Formula & Space group & Theory & Remark & ΔH_mix relative to ZnS (F-43m) and HgS (F-43m) [meV per atom] \\
\hline
Zn3HgS4 & P-43m & WC & doubtful: it includes the strain energy of another functional's geometry & 16.84 \\
ordered Zn₀.₅Hg₀.₅S & P-4m2 & Stillinger-Weber (force field) & - & 15.76 \\